[MACE-MPA-0 (machine-learned potential)] Sc4Y5Mg(110) surface (P4/mmm, No. 123), thickness t = 7.3 Å: E_surf = 0.89 J/m2
[DFT-PBEsol] SnSi3CGe3 (Amm2), (010) surface, 8.2 Å film: E_vac − EF = 4.65 eV
[DFT (LDA)] MoW2Ta, (010)-oriented slab, ca. 11 Å thick, in the ordered crystal's own setting, outermost Mo sites occupied by Nb: E_vac − EF = 4.93 eV
[DFT-r2SCAN] PdRb2H6 (Fm-3m, No. 225), neutral interstitial Rb (Rb_{i}), supercell of 36 atoms (remark: doubtful): net μ_spin per cell = 0.093 Bohr magnetons, largest on-site spin moment = 0.010 Bohr magnetons
[r2SCAN+rVV10] A15 IrTi3: electronic DOS in a window of about ±0.4 eV centered on the Fermi energy = 1.218 states/eV per atom
[DFT (LDA)] VHgO3 (P-1, No. 2), 2D slab, 2L: VBM depth below vacuum = 8.00 eV
[r2SCAN+SOC] BiAg16Ca4Sb3 (P-43m, No. 215) (remark: doubtful: it includes the strain energy of another functional's geometry): formation energy referenced to the F-43m phases of CaAg4Bi and CaAg4Sb = -1.192 meV per atom
[HSE12] MoWSnS6, 2D slab (remark: doubtful: the k-mesh, or the interpolation on it, may be too coarse): VBM depth below vacuum = 6.57 eV
[DFT-HSE06] NbHf2TiO8(100) surface (Cmmm, No. 65), thickness t = 10.1 Å (remark: doubtful): computed band-gap energy = 0.76 eV
[TM] MoNbN (P4/nmm, No. 129): computed band-gap energy = 0.00 eV
[HISS] ordered MoS0.5Se1.5 (Pmc21, No. 26): computed band-gap energy = 1.52 eV
[DFT (LDA)] AlZnCuPd(110) surface (P4mm, No. 99), thickness t = 8.6 Å: electronic DOS in a window of about ±0.2 eV centered on the Fermi energy = 0.323 states/eV per atom
[DFT-HSE06] AlTa(001) surface (I41/amd, No. 141), thickness t = 10.7 Å: computed band-gap energy = 0.00 eV; vs lab value: bulk AlTa (phase not stated): band gap = 0 eV (metallic, no gap)
[rVV10] MnTiS4 (P2/m, No. 10), As on the S site (As_{S}) (next to 1 Mn and 2 Ti), sublattice concentration 1/24 (remark: doubtful: it relaxed to a cell whose proportions differ from the given one's by over 8%): electronic DOS in a window of about ±0.4 eV centered on the Fermi energy = 0.373 states/eV per atom, spin polarization ratio near the Fermi energy = -32.62 %, net μ_spin per cell = 15.16 Bohr magnetons, largest on-site spin moment = 2.643 Bohr magnetons
[DFT-PBEsol] ordered NbW1.5Mo0.5C3 (Pmm2, No. 25): electronic DOS in a window of about ±0.4 eV centered on the Fermi energy = 0.453 states/eV per atom
[SCAN+rVV10] Cd6Zn2SSe7 (P3m1), neutral Zn-on-Cd antisite (site 3 of 6), 48-atom cell, from the pure elements (remark: doubtful: it includes the strain energy of another functional's geometry): defect formation energy = -0.12 eV
[DFT-r2SCAN] Ir2MnHf (Pmmm, No. 47), neutral Hf-on-Ir antisite (Hf_{Ir}) (site 2 of 2), 32-atom supercell, referenced to the pure elements: defect formation energy = 2.24 eV
[DD-RSH-CAM] Al4CN2O (I-42m, No. 121), neutral C-on-N antisite (C_{N}), supercell of 40 atoms: computed energy gap between occupied and unoccupied states = 1.962 eV, net μ_spin per cell = 1 Bohr magnetons, largest on-site spin moment = 0.396 Bohr magnetons
[DFT-PBEsol] ZnAl2SeTe3 (P1): electron band mass = 0.20 m₀
[HISS] orthorhombic barium vanadium trisulfide(110) surface, thickness t = 17.2 Å (remark: doubtful): conduction band minimum below the vacuum level = 4.18 eV
[PET-OMat-S (machine-learned potential)] ordered Cs0.75K0.25Cl (Cmmm, No. 65), neutral Cs vacancy defect (v_{Cs}) (site 2 of 2), 32-atom supercell, referenced to the pure elements: defect formation energy = 3.20 eV
[DFT-r2SCAN] LiRaFeF6 (P312), (11-20) surface, 10.6 Å film: net magnetization = 0.56 μ_B/atom
[DFT-PBEsol] double perovskite TaAlCa2O6 (remark: doubtful): hole conductivity effective mass (directional harmonic mean) = 3.969 m₀
[HISS] Yb5Si3 (P63/mcm, No. 193): electronic DOS in a window of about ±0.4 eV centered on the Fermi energy = 0.748 states/eV per atom
[r2SCAN+SOC] ordered MgIn0.8Al0.2(101) surface (P4/mmm, No. 123), thickness t = 9.4 Å: computed band-gap energy = 0.00 eV
[DFT-r2SCAN] Al2Cu2Ag3 (R3m, No. 160): electronic DOS in a window of about ±0.4 eV centered on the Fermi energy = 0.275 states/eV per atom
[HSE06+D3] Ga6Te5Se (Cm, No. 8): atomic volume = 29.8 Å³ per atom
[r2SCAN+SOC] AgPd2Sc2(100) surface (P4/mbm, No. 127), thickness t = 7.3 Å (remark: doubtful): electronic DOS in a window of about ±0.2 eV centered on the Fermi energy = 0.895 states/eV per atom
[rev-vdW-DF2] ordered Ni5AsTe0.5Se1.5 (Amm2, No. 38): atomic volume = 15.0 Å³ per atom
[DFT-PBEsol] PdCeSb(11-20) surface (P63/mmc, No. 194), thickness t = 6.8 Å: mean NN distance = 2.760 Å, film thickness (nucleus to nucleus) = 4.973 Å, minimum distance between any two atoms = 2.579 Å
[DFT-PBEsol] ZrAg2Rb2Se2Te2 (C2, No. 5), neutral Se-on-Ag antisite (Se_{Ag}) (site 2 of 2), supercell of 36 atoms (remark: doubtful: the moment doesn't fit the electron count, so bands are partly filled on this k-mesh): net μ_spin per cell = 0.502 Bohr magnetons, largest on-site spin moment = 0.083 Bohr magnetons
[MACE-MPA-0 (machine-learned potential)] FeLiN (Pmn21, No. 31): Hill shear modulus = 39.47 GPa, isotropic Young's modulus in the Voigt–Reuss–Hill (VRH) scheme = 99.15 GPa, Poisson's ratio (Hill) = 0.256, longitudinal wave speed cL in a polycrystal = 5.320 km s⁻¹, transverse wave speed cT in a polycrystalline solid = 3.047 km s⁻¹, elastic-constant Debye temperature TD = 467.8 K